According to hybrid DFT (HSE06), a complex of a B-on-Mg substitution and a F-on-O substitution in rock-salt magnesium monoxide (charge +1, spin 1/2, about Cs symmetry, nucleus: O with 5 Mg at 1.97 to 2.06 Å, 2.77 Å from the atom with the most spin, mean of 2 alike) has an isotropic ¹⁷O hyperfine coupling a of -41.7 MHz, an axial ¹⁷O hyperfine coupling b (A∥ = a + 2b) of -4.95 MHz, a quadrupole coupling eQVzz/h of ¹⁷O of 1.47 MHz, a field-gradient asymmetry η of 0.15, a net spin on the atom (in its Voronoi cell) of 0.043 electrons and a net s spin on the atom (in its PAW sphere) of 0.005 electrons.

According to binary-encounter-Bethe (BEB) theory on G0W0 levels//ωB97X-D3(BJ), gaseous AlCl(SMe) (name: chloro(methanethiolato)aluminium) (remark: not checked against measurements) has a total electron-impact ionization cross section at 10 eV of 0.297 Å², a total electron-impact ionization cross section at 12 eV of 1.11 Å², a total electron-impact ionization cross section at 15 eV of 3.14 Å², a total electron-impact ionization cross section at 20 eV of 6.62 Å², a total electron-impact ionization cross section at 30 eV of 10.9 Å² and a total electron-impact ionization cross section at 50 eV of 13.7 Å².

At the DFT (r2SCAN) level, an O atom (bonded to 3 In; 3.72 Å from the defect) at interstitial H (charge -1; as H on metal; nearest metals In at 1.8 Å, Ga at 2.5 Å, Zn at 2.7 Å, In at 3.0 Å and Ga at 3.1 Å) in amorphous In-Ga-Zn oxide (In:Ga:Zn = 3:2:1) (remark: such values missed their lab check; a learned potential made the glass; usually not the lowest form at this charge) shows a quadrupole coupling C_Q of ¹⁷O of 3.17 MHz and a field-gradient asymmetry η of 0.80.

At the DFT (PBEsol) level, 3-atom iron cluster on the (111) surface of silicon, each top Si atom capped by one H (lowest energy found, reactions with the surface allowed) (remark: the same calculation in r2SCAN+rVV10 missed its lab check; an atom lies within the surface; the lowest form lies wholly beneath the top layer; it reacts with the surface, and a lower structure may well be missing) shows a binding energy per atom against isolated adatoms (positive if bound) of 0.33 eV, an energy per atom relative to the bulk metal of 0.98 eV and a binding energy per atom against free atoms (positive if bound) of 4.68 eV.

According to DFT (r2SCAN), K on Ta's site in amorphous TaC (mean over sites) (remark: not checked against measurements; a learned potential made the glass) has a substitution energy (against bulk K and bulk Ta) of 4.42 eV.

At the hybrid DFT (HSE06) level, a Ti-on-Y substitution in cubic yttrium sesquioxide (charge +2, spin 1/2, on the Y site with 6 O at a mean 2.28 Å, about C1 symmetry, nucleus: O with 1 Ti at 1.94 Å and 3 Y at 2.41 to 2.51 Å, 2.98 Å from the atom with the most spin) shows a net p spin on the atom (in its PAW sphere) of 0.027 electrons.

At the PBEsol on r2SCAN+rVV10 geometries level, a free-standing (011) film of 8 cation layers cut from monoclinic (P21/c) HfO2 (with 3 × (O added as a peroxide) on each face per 37 Å² cell) (remark: not checked against measurements) shows a magnitude of the difference between its faces' vacuum levels of 0.00 eV.

At the HISS + transition-state theory with r2SCAN prefactors level, V_O in a-In-Zn-O (In:Zn = 1:2) (S5 (156-atom structural model)) (remark: a learned potential made the glass; not checked against measurements; corrected for the glass's own relaxation) shows a log10 of the defect's diffusivity in cm²/s (charge +2, at 100 °C) of -23.5, a log10 of the defect's diffusivity in cm²/s (charge +2, at 200 °C) of -18.4, a log10 of the defect's diffusivity in cm²/s (charge +2, at 300 °C) of -15.1 and a log10 of the defect's diffusivity in cm²/s (charge +2, at 400 °C) of -12.7.

At the HISS level, an As vacancy near the interface of HfO2 on GaAs(110) (0.9 Å into the GaAs from interface 1, the upper (110) face of GaAs against HfO2, at a site bonded to 3 Ga + 1 Hf) (remark: one site in one model; a metastable level in HSE06; the same calculation in HSE06 missed its lab check) shows a transition level above valence band of GaAs (+3/+2) of 0.47 eV.

At the rev-vdW-DF2 level, the reaction H2O2* → 2 OH* on Rh(111) precovered with 1.9 (MeCp) per nm² (1.57 nm² cell) (remark: this method missed its lab check on clean surfaces' barriers; the clean surface's value is doubtful; the clean surface's cell may differ in width) shows an energy of the transition state less that on the clean surface, both relative to the gas of -0.07 eV.

According to transition-state theory with Eckart tunneling on PW6B95-D3(BJ)//ωB97X-D3(BJ), the gas-phase abstraction Si(CH3)3(N(CH3)2) + NH2 → Si(CH3)3(N(CH2)(CH3)) + NH3 has a log10 of the rate constant in cm³ molecule⁻¹ s⁻¹ (100 °C, high-pressure limit) of -13.4, a log10 of the rate constant in cm³ molecule⁻¹ s⁻¹ (200 °C, high-pressure limit) of -13.4, a log10 of the rate constant in cm³ molecule⁻¹ s⁻¹ (300 °C, high-pressure limit) of -13.3 and a log10 of the rate constant in cm³ molecule⁻¹ s⁻¹ (400 °C, high-pressure limit) of -13.3.

At the DFT (r2SCAN) level, a B antisite on the N site in BN (boron nitride) (F-43m, no. 216) (charge +4, atom: B with 3 N at 1.57 to 1.58 Å and 4 B at 1.87 to 2.06 Å, part of the defect) shows a Bader charge of B (ground state) of 1.25 e and a change in the Bader charge of B (from the perfect crystal) of -0.94 e.

According to harmonic transition-state theory on RPBE//rev-vdW-DF2, the forward step Co(CH3CH(CH3)NC(CH3)NC(CH3)CH3)* → Co* + CH3CH(CH3)NC(CH3)NC(CH3)CH3* on the mixed Co/Si-terminated CoSi(100) surface (remark: the path may rise further; only an estimate, as no saddle converged) has a log10 of the forward rate constant in s⁻¹ (200 °C) of 2.5, a log10 of the forward rate constant in s⁻¹ (300 °C) of 4.3, a log10 of the forward rate constant in s⁻¹ (400 °C) of 5.6 and a log10 of the backward rate constant in s⁻¹ (300 °C, per site at unit coverages) of 9.8.

At the rev-vdW-DF2 level, the reaction Ru(CH2CHCH2)2(cod)* → Ru(CH2CHCH2)(CH2CHCH)(cod)* + H* on Ru(0001) precovered with 1.9 CH2CHCH2 per nm² (1.59 nm² cell, cod: 1,5-cyclooctadiene) (remark: this method missed its lab check on clean surfaces' barriers) shows an activation barrier from the adsorbed reactant of 0.19 eV and an energy of the transition state less that on the clean surface, both relative to the gas of 0.17 eV.

According to DFT (r2SCAN), a complex of an As-on-Ge substitution and a N-on-O substitution in tetragonal germanium(IV) oxide (global-minimum configuration found for each charge state) (remark: not checked against measurements) has a lowest principal value of the elastic dipole (positive if it expands the crystal) (charge 0) of 0.6 eV, a middle principal value of the elastic dipole (positive if it expands the crystal) (charge 0) of 1.0 eV and a highest principal value of the elastic dipole (positive if it expands the crystal) (charge 0) of 2.0 eV.

According to r2SCAN+rVV10//rev-vdW-DF2, the reaction AlH(CH3)2* → AlH(CH3)* + CH3* on Al/Sc-terminated Al3Sc(111) precovered with 4.3 N(CH3)2 per nm² (1.16 nm² cell) (remark: this method puts whole depositions too far uphill; the layer rearranges into a higher form than its reference, and a lower one may exist) has a reaction energy (each species adsorbed separately) of 0.02 eV.

According to DD-PBE0, interstitial chlorine in amorphous indium gallium zinc oxide (In:Ga:Zn = 1:3:2) (remark: a learned potential made the glass; not checked against measurements; a lower hop is often missed; one hop doesn't show how mobile it is) has a standard deviation over sites of the lowest single-hop barrier (charge -1, Cl moves to another place) of 0.70 eV.

According to DFT (r2SCAN), an interstitial Ta atom in Al7N8Sc (Cm, no. 8) (ordered alloy) has a Bader charge of the Ta atom (defect charge 0) of 0.47 e and a Bader charge of the Ta atom (defect charge -1) of 0.12 e.

At the r2SCAN+rVV10 level, a free-standing (001) slab of monoclinic (P21/c) Hf0.5Zr0.5O2 with 6 cation layers (Hf/Zr alternating planes, 2×1 cell, bare surfaces, 2 In_Hf and 1 V_O per 53 Å² cell, dopants in the surface cation layer of the face whose vacuum level was lower before doping) (remark: not checked against measurements; the k-mesh can miss a band edge) shows an ionisation energy (face with the higher vacuum level before doping) of 8.04 eV, an ionisation energy (face with the lower vacuum level before doping) of 7.51 eV, an electron affinity (face with the higher vacuum level before doping) of 4.79 eV, an electron affinity (face with the lower vacuum level before doping) of 4.26 eV and a computed band gap (counting any surface states) of 3.24 eV.

According to RPBE//rev-vdW-DF2, the reaction Cu(hfac)(vtms)(g) + 21/16 O2(g) → Cu(s) + vtms(g) + 5/4 CF4(g) + 7/8 CO2(g) + 23/8 CO(g) + HF(g) (hfac: hexafluoroacetylacetonate, vtms: vinyltrimethylsilane, SiC5H12) (remark: this method missed its lab check, putting depositions too far uphill) has an electronic reaction energy of -4.34 eV, a reaction free energy with each gas at 1 bar (200 °C) of -8.17 eV, a reaction free energy with each gas at 1 bar (300 °C) of -8.90 eV and a reaction free energy with each gas at 1 bar (400 °C) of -9.62 eV.

At the r2SCAN on HSE06 geometries level, a S-on-O substitution in HfZrO4 (hafnium zirconate) (Pc, no. 7) (polar orthorhombic phase, Hf and Zr in alternate (001) planes, charge -1, spin 1/2, on the O site with 1 Hf and 2 Zr at a mean 2.11 Å, about C1 symmetry, nucleus: Hf with 7 O at 2.06 to 2.24 Å, 3.29 Å from the atom with the most spin) (remark: hardly checked against measurements for such a metal; the isotropic part lacks core polarization) shows an isotropic ¹⁷⁷Hf hyperfine coupling a of 11.6 MHz and an axial ¹⁷⁷Hf hyperfine coupling b (A∥ = a + 2b) of -0.80 MHz.

According to PBEsol ΔSCF on r2SCAN geometries, a complex of In at a substitutional site and an interstitial Li atom in diamond-cubic germanium (at the measured lattice, charge 0, atom: Ge with 3 Ge at 2.43 to 2.46 Å, 1 In at 2.60 Å and 1 Li at 2.85 Å, 2.6 Å from the defect) (remark: such values missed their lab check; one k-point can split like atoms by about 0.3 eV) has a core-level Ge 2p binding-energy shift (relative to the perfect crystal) of -0.27 eV.

According to hybrid DFT (HSE06), O on C's site next to interstitial H in 4H-SiC (P63mc) (on the quasi-cubic site of C, net spin 1 μB at charge 0 and 0 μB at charge -1, in a metastable form at charge 0) (remark: one vibration describes it poorly; from an extrapolated curve; such values missed their lab check) has a Huang Rhys factor (charge -1, from the geometry of charge 0) of 20.

At the r2SCAN-D4/SMD//B3LYP-D4 level, Al–P bond cleavage in Al(OH)2(H2O)-PH2 (a cluster model of AlP) by HBr in aqueous solution (with 3 extra waters treated explicitly, 1 mol L⁻¹ preassembled etchant, metal first coordinates the incoming group) (remark: this method missed its lab check; the change with temperature is unreliable; the metal has fewer neighbors than in many solids, so may react far more easily than its film; the metal may hold too few waters; ωB97M-V's barriers on metals are below measured ones) shows a log10 of the Eyring rate per bond in s⁻¹ (80 °C, 1 mol/L of preassociated etchant) of 6.7.

According to harmonic transition-state theory on r2SCAN+rVV10//rev-vdW-DF2, the reaction SiH3CH3* → SiH2CH3* + H* on Si-terminated C54-TiSi2(111) precovered with 4.4 CH3CH(CH3)O per nm² (1.36 nm² cell) (remark: the same calculation in rev-vdW-DF2 missed its lab check on clean surfaces' barriers; the layer has a lower arrangement that the search missed; the saddle has no imaginary mode on a rigid slab; the surface itself rearranges; counts from the reactant's rearranged layer; the top may be too high, as its layer is in a higher form than the reactant's; the search may have missed a lower arrangement of the layer; may be too fast, as any rise to the separated fragments isn't counted; a reactant or product has no intact minimum) has a log10 of the reaction probability per collision from the gas (300 °C, if the layer doesn't block it) of -13.8.

According to harmonic transition-state theory on rev-vdW-DF2, the reaction MoO2Br2* → MoOBr2* + O* on Si-terminated tetragonal MoSi2(112) precovered with 7.3 H per nm² (1.24 nm² cell) (remark: this method missed its lab check on clean surfaces' barriers; the surface itself rearranges; the layer rearranges into a higher form than its reference, and a lower one may exist; may be too fast, as any rise to the separated fragments isn't counted) has a log10 of the forward rate constant in s⁻¹ (200 °C) of 6.1, a log10 of the forward rate constant in s⁻¹ (300 °C) of 7.3, a log10 of the forward rate constant in s⁻¹ (400 °C) of 8.2 and a log10 of the reaction probability per collision from the gas (300 °C, if the layer doesn't block it) of 0.0.

At the hybrid DFT (HSE06) level, two adjacent substitutional N atoms on Te sites within the same Te layer of suspended single-layer 2H-MoTe2 (remark: the defect holds the carrier little better than the perfect sheet does; such values missed their lab check) shows a transition level above valence band (-1/-2) of 1.58 eV, a transition level below conduction band (-1/-2) of -0.01 eV and a transition level relative to the vacuum level (-1/-2) of -3.64 eV.

According to DFT (r2SCAN), a Co-on-Hf substitution in zircon-type hafnium(IV) silicate (global-minimum configuration found for each charge state) (remark: a doubtful electronic state; not checked against measurements) has a transition level above valence band (0/-1) of 0.67 eV, a pressure coefficient of the transition level's height above the valence band (0/-1) of 15 meV/GPa and a pressure coefficient of the transition level's depth below the conduction band (0/-1) of 9 meV/GPa.

At the G0W0@ωB97X-D3(BJ)//ωB97X-D3(BJ) level, gaseous Mo(CO)3(PMe3) (name: tricarbonyl(trimethylphosphine)molybdenum) (remark: not checked against measurements) shows a binding energy of occupied level 13 (counted from the highest, with levels of like energy grouped) of 14.7 eV, a binding energy of occupied level 14 (counted from the highest, with levels of like energy grouped) of 15.4 eV, a binding energy of occupied level 15 (counted from the highest, with levels of like energy grouped) of 15.8 eV, a binding energy of occupied level 16 (counted from the highest, with levels of like energy grouped) of 17.3 eV, a binding energy of occupied level 17 (counted from the highest, with levels of like energy grouped) of 17.8 eV and a binding energy of occupied level 18 (counted from the highest, with levels of like energy grouped) of 18.3 eV.

At the PBE0-D3(BJ)/SMD//B3LYP-D4 level, the breaking of the silicon–silicon bond in SiF3-SiF3 (a molecular model of silicon) by the OH⁻ ion in water (with 3 extra explicit water molecules and 1 M etchant, via an associative route) (remark: this method missed its lab check) shows a Gibbs energy of the product complex relative to the separated reactants (25 °C) of -191.4 kJ/mol.

According to r2SCAN+rVV10 on rev-vdW-DF2 geometries, an ordered monolayer of the phosphonic acid C6H2F5O3P (R-PO(OH)2 → RPO3H* + ½ H2, R = pentafluorophenyl) on clean W(110) (remark: this kind of calculation missed its lab check) has a packing density with the lowest energy per molecule (out of 2.83, 3.54 and 4.04) of 4.04 molecules/nm².

According to RPBE on r2SCAN geometries, a recoiling P atom in GaP (F-43m) (bonded to 4 Ga, 144-atom cell at 0 K, kicked along [0.32 -0.48 1], 26° from pointing at a bonded neighbour, on a line that passes 1.0 Å from the Ga atom 2.1 Å ahead, one trajectory after a recoil of 39.1 eV) (remark: not checked against measurements; may be off, as a trajectory didn't conserve energy well) has a potential energy over the perfect crystal's (at the trajectory's highest frame) of 25.19 eV.